formula; case; theory; remark; result
gaseous CH2=CMeCOOMe; name: methyl methacrylate; ωB97M-V//ωB97X-D3(BJ); the ion is at best metastable; "C 2p weight in the excess-electron MO of the relaxed anion 74 %; O 2p weight in the excess-electron MO of the relaxed anion 18 %; fraction of the relaxed anion's excess-electron orbital outside the occupied free-atom shells 7 %; root-mean-square radius of the excess electron's orbital at the optimized anion geometry 2.1 angstrom"
gaseous Co(SiH3)(CO)4; name: tetracarbonyl(silyl)cobalt; ωB97M-V//ωB97X-D3(BJ); -; "C 2p weight in the excess-electron MO of the relaxed anion 32 %; Co 3d weight in the excess-electron MO of the relaxed anion 23 %; O 2p weight in the excess-electron MO of the relaxed anion 18 %; Si 3p weight in the excess-electron MO of the relaxed anion 10 %; C 2s weight in the excess-electron MO of the relaxed anion 8 %; fraction of the relaxed anion's excess-electron orbital outside the occupied free-atom shells 4 %"
gaseous CBr2; name: dibromomethylene; ωB97M-V//ωB97X-D3(BJ); -; "C 2p weight in the excess-electron MO of the relaxed anion 75 %; Br 4p weight in the excess-electron MO of the relaxed anion 22 %; root-mean-square radius of the excess electron's orbital at the optimized anion geometry 1.6 angstrom"
gaseous Ph; name: phenyl radical; ωB97M-V//ωB97X-D3(BJ); -; "C 2p weight in the excess-electron MO of the relaxed anion 76 %; C 2s weight in the excess-electron MO of the relaxed anion 18 %; root-mean-square radius of the excess electron's orbital at the optimized anion geometry 1.5 angstrom"
gaseous Mo(CO)3(PF3); name: tricarbonyl(trifluorophosphine)molybdenum; ωB97M-V//ωB97X-D3(BJ); -; "C 2p weight in the excess-electron MO of the relaxed anion 34 %; Mo 4d weight in the excess-electron MO of the relaxed anion 24 %; Mo 5s weight in the excess-electron MO of the relaxed anion 14 %; O 2p weight in the excess-electron MO of the relaxed anion 13 %; P 3s weight in the excess-electron MO of the relaxed anion 4 %; fraction of the relaxed anion's excess-electron orbital outside the occupied free-atom shells 7 %"
gaseous Rh(C5Me5)(CO)2; name: dicarbonyl(pentamethylcyclopentadienyl)rhodium; ωB97M-V//ωB97X-D3(BJ); -; "C 2p weight in the excess-electron MO of the relaxed anion 41 %; Rh 4d weight in the excess-electron MO of the relaxed anion 30 %; C 2s weight in the excess-electron MO of the relaxed anion 11 %; O 2p weight in the excess-electron MO of the relaxed anion 9 %; fraction of the relaxed anion's excess-electron orbital outside the occupied free-atom shells 7 %; root-mean-square radius of the excess electron's orbital at the optimized anion geometry 2.2 angstrom"
gaseous SiH3(iPr-amd); name: (N,N'-diisopropylacetamidinato)silane; ωB97M-V//ωB97X-D3(BJ); the ion is at best metastable; "C 2p weight in the excess-electron MO of the relaxed anion 44 %; N 2p weight in the excess-electron MO of the relaxed anion 28 %; H 1s weight in the excess-electron MO of the relaxed anion 10 %; C 2s weight in the excess-electron MO of the relaxed anion 6 %; fraction of the relaxed anion's excess-electron orbital outside the occupied free-atom shells 9 %; root-mean-square radius of the excess electron's orbital at the optimized anion geometry 2.0 angstrom"
gaseous AuMe(C2H4); name: (ethylene)(methyl)gold; ωB97M-V//ωB97X-D3(BJ); -; "C 2p weight in the excess-electron MO of the relaxed anion 82 %; Au 6s weight in the excess-electron MO of the relaxed anion 9 %; root-mean-square radius of the excess electron's orbital at the optimized anion geometry 2.1 angstrom"
gaseous CF3CF=CHF; name: (Z)-1,2,3,3,3-pentafluoropropene; ωB97M-V//ωB97X-D3(BJ); "the ion is twisted about the double bond; the ion is at best metastable"; "C 2p weight in the excess-electron MO of the relaxed anion 69 %; F 2p weight in the excess-electron MO of the relaxed anion 14 %; C 2s weight in the excess-electron MO of the relaxed anion 8 %; fraction of the relaxed anion's excess-electron orbital outside the occupied free-atom shells 8 %; root-mean-square radius of the excess electron's orbital at the optimized anion geometry 1.8 angstrom"
gaseous MnI(CO)2; name: dicarbonyliodomanganese; ωB97M-V//ωB97X-D3(BJ); spin-contaminated; "C 2p weight in the excess-electron MO of the relaxed anion 40 %; Mn 3d weight in the excess-electron MO of the relaxed anion 30 %; O 2p weight in the excess-electron MO of the relaxed anion 23 %; fraction of the relaxed anion's excess-electron orbital outside the occupied free-atom shells 6 %; root-mean-square radius of the excess electron's orbital at the optimized anion geometry 1.8 angstrom"
gaseous Ru(C2H4)(CO)2; name: dicarbonyl(ethylene)ruthenium; ωB97M-V//ωB97X-D3(BJ); -; "C 2p weight in the excess-electron MO of the relaxed anion 51 %; Ru 4d weight in the excess-electron MO of the relaxed anion 28 %; C 2s weight in the excess-electron MO of the relaxed anion 10 %; root-mean-square radius of the excess electron's orbital at the optimized anion geometry 1.8 angstrom"
gaseous H2CS; name: thioformaldehyde; ωB97M-V//ωB97X-D3(BJ); -; "C 2p weight in the excess-electron MO of the relaxed anion 53 %; S 3p weight in the excess-electron MO of the relaxed anion 43 %; fraction of the relaxed anion's excess-electron orbital outside the occupied free-atom shells 4 %; root-mean-square radius of the excess electron's orbital at the optimized anion geometry 1.8 angstrom"
gaseous AuMe3; name: trimethylgold; ωB97M-V//ωB97X-D3(BJ); -; "C 2p weight in the excess-electron MO of the relaxed anion 50 %; Au 5d weight in the excess-electron MO of the relaxed anion 19 %; Au 6s weight in the excess-electron MO of the relaxed anion 16 %; C 2s weight in the excess-electron MO of the relaxed anion 7 %; fraction of the relaxed anion's excess-electron orbital outside the occupied free-atom shells 7 %; root-mean-square radius of the excess electron's orbital at the optimized anion geometry 2.1 angstrom"
gaseous Ru(CO)4(PMe3); name: tetracarbonyl(trimethylphosphine)ruthenium; ωB97M-V//ωB97X-D3(BJ); the ion is at best metastable; "C 2p weight in the excess-electron MO of the relaxed anion 47 %; O 2p weight in the excess-electron MO of the relaxed anion 23 %; Ru 4d weight in the excess-electron MO of the relaxed anion 14 %; C 2s weight in the excess-electron MO of the relaxed anion 10 %; fraction of the relaxed anion's excess-electron orbital outside the occupied free-atom shells 6 %; root-mean-square radius of the excess electron's orbital at the optimized anion geometry 1.9 angstrom"
gaseous C2F5; name: pentafluoroethyl radical; ωB97M-V//ωB97X-D3(BJ); -; "C 2p weight in the excess-electron MO of the relaxed anion 52 %; F 2p weight in the excess-electron MO of the relaxed anion 22 %; C 2s weight in the excess-electron MO of the relaxed anion 20 %; fraction of the relaxed anion's excess-electron orbital outside the occupied free-atom shells 6 %; root-mean-square radius of the excess electron's orbital at the optimized anion geometry 1.3 angstrom"
gaseous hfac; name: the neutral radical of the hexafluoroacetylacetonato ligand; ωB97M-V//ωB97X-D3(BJ); -; "C 2p weight in the excess-electron MO of the relaxed anion 55 %; O 2p weight in the excess-electron MO of the relaxed anion 42 %; root-mean-square radius of the excess electron's orbital at the optimized anion geometry 1.7 angstrom"
gaseous Ni(C2H4)(CO)2; name: dicarbonyl(ethylene)nickel; ωB97M-V//ωB97X-D3(BJ); -; "C 2p weight in the excess-electron MO of the relaxed anion 62 %; O 2p weight in the excess-electron MO of the relaxed anion 19 %; Ni 3d weight in the excess-electron MO of the relaxed anion 5 %; fraction of the relaxed anion's excess-electron orbital outside the occupied free-atom shells 14 %; root-mean-square radius of the excess electron's orbital at the optimized anion geometry 2.2 angstrom"
gaseous W(CO)4(CNMe); name: tetracarbonyl(methyl isocyanide)tungsten; ωB97M-V//ωB97X-D3(BJ); -; "C 2p weight in the excess-electron MO of the relaxed anion 48 %; W 5d weight in the excess-electron MO of the relaxed anion 20 %; O 2p weight in the excess-electron MO of the relaxed anion 12 %; N 2p weight in the excess-electron MO of the relaxed anion 5 %; fraction of the relaxed anion's excess-electron orbital outside the occupied free-atom shells 6 %; root-mean-square radius of the excess electron's orbital at the optimized anion geometry 2.3 angstrom"
gaseous CuCl(CO); name: carbonylchlorocopper; ωB97M-V//ωB97X-D3(BJ); -; "C 2p weight in the excess-electron MO of the relaxed anion 60 %; O 2p weight in the excess-electron MO of the relaxed anion 22 %; fraction of the relaxed anion's excess-electron orbital outside the occupied free-atom shells 8 %; root-mean-square radius of the excess electron's orbital at the optimized anion geometry 1.8 angstrom"
gaseous C6HF5; name: pentafluorobenzene; ωB97M-V//ωB97X-D3(BJ); -; "C 2p weight in the excess-electron MO of the relaxed anion 69 %; F 2p weight in the excess-electron MO of the relaxed anion 12 %; C 2s weight in the excess-electron MO of the relaxed anion 10 %; fraction of the relaxed anion's excess-electron orbital outside the occupied free-atom shells 8 %; root-mean-square radius of the excess electron's orbital at the optimized anion geometry 2.1 angstrom"
gaseous CF2; name: difluorocarbene; ωB97M-V//ωB97X-D3(BJ); -; "C 2p weight in the excess-electron MO of the relaxed anion 81 %; F 2p weight in the excess-electron MO of the relaxed anion 17 %; root-mean-square radius of the excess electron's orbital at the optimized anion geometry 1.4 angstrom"
gaseous CF3C≡CF; name: tetrafluoropropyne; ωB97M-V//ωB97X-D3(BJ); -; "C 2p weight in the excess-electron MO of the relaxed anion 61 %; C 2s weight in the excess-electron MO of the relaxed anion 18 %; F 2p weight in the excess-electron MO of the relaxed anion 10 %; fraction of the relaxed anion's excess-electron orbital outside the occupied free-atom shells 10 %; root-mean-square radius of the excess electron's orbital at the optimized anion geometry 1.7 angstrom"
gaseous CH2NHMe; name: methylaminomethyl radical; ωB97M-V//ωB97X-D3(BJ); "more diffuse functions might bind the anion more; the ion is at best metastable"; "C 2p weight in the excess-electron MO of the relaxed anion 66 %; N 2p weight in the excess-electron MO of the relaxed anion 15 %; C 2s weight in the excess-electron MO of the relaxed anion 9 %; fraction of the relaxed anion's excess-electron orbital outside the occupied free-atom shells 7 %; root-mean-square radius of the excess electron's orbital at the optimized anion geometry 1.8 angstrom"
gaseous 2-C5F8; name: octafluoro-2-pentyne; ωB97M-V//ωB97X-D3(BJ); -; "C 2p weight in the excess-electron MO of the relaxed anion 71 %; C 2s weight in the excess-electron MO of the relaxed anion 15 %; fraction of the relaxed anion's excess-electron orbital outside the occupied free-atom shells 10 %; root-mean-square radius of the excess electron's orbital at the optimized anion geometry 1.7 angstrom"